{"formula": "CdIn3SbTe4", "sg": "Pa-3", "xc": "r²SCAN+rVV10", "volume [Å³ per atom]": 33.7}
{"formula": "barium hafnium tantalum oxide (Ba8Hf3Ta4O24)", "sg": "Cmmm", "case": "(111)-oriented surface", "xc": "r2SCAN meta-GGA", "remark": "perhaps lowered by a distortion", "surface energy [J/m²]": 1.17}
{"formula": "β-Nb2N(10-11) slab", "xc": "r2SCAN meta-GGA", "surface energy [J/m²]": 2.82}
{"formula": "Zn2TiO4", "sg": "I-42d", "observed": "Zn2TiO4 (cubic inverse spinel, Fd-3m): optical gap = 3.44 eV (direct Tauc plot, phase assigned within multiphase powder, diffuse reflectance Tauc plot)", "xc": "HSE06 hybrid DFT", "calculated band gap [eV]": 5.02}
{"formula": "Ba2Pd3PtTl2In2(11-2) slab", "sg": "Pm", "xc": "r2SCAN meta-GGA", "remark": "on the second side of (11−2), C next to Ba, Pd and Pt, O to Ba, In and Pd", "barrier to splitting gaseous CO2 in r2SCAN [eV]": 0.03, "barrier to splitting adsorbed CO2 in r2SCAN [eV]": 1.14, "transition-state energy for splitting CO2 in r2SCAN [eV]": 0.03}
{"formula": "thallium protactinium oxide (TlPaO3)", "sg": "Pm-3m", "xc": "r²SCAN+rVV10", "formation energy [eV per atom]": -2.97}
{"formula": "intermetallic LiPt2Al(001) slab", "sg": "P4/mmm", "xc": "r2SCAN meta-GGA", "surface energy [J/m²]": 1.71}
{"formula": "Ra3(AsO4)2", "sg": "P-3m1", "xc": "r2SCAN meta-GGA", "shear modulus [GPa]": 20, "Young's modulus [GPa]": 52}